Simulation summary

SrCu2GeS4 (I-42m) was studied in SevenNet-l3i5 (machine-learned potential), where its formation energy equals -0.76 eV per atom.
Mg2ZrAu (I4/mmm) was studied in DFT (LDA) (remark: doubtful: it includes the strain energy of another functional's geometry), where its formation energy equals -0.33 eV per atom.
Within N12, Hf2AlC MAX phase (P63/mmc) is found to have a formation energy of -0.76 eV per atom.
Cs2GeCl5Br (I4mm) was studied in mBEEF, where its formation energy equals -1.60 eV per atom.
NbAu3 (Pmmn) was studied in AM05 (remark: doubtful: it includes the strain energy of another functional's geometry), where its formation energy equals -0.09 eV per atom.
Within TM, Co3Pt4Cu5 (P3m1) (remark: doubtful: it includes the strain energy of another functional's geometry) is found to have a formation energy of 0.05 eV per atom.
Within DFT (r2SCAN), Ta3W2Mo3 (Imm2) is found to have a formation energy of -0.09 eV per atom.
Within DFT-PBEsol, PuIn (P4/mmm) is found to have a formation energy of -0.38 eV per atom.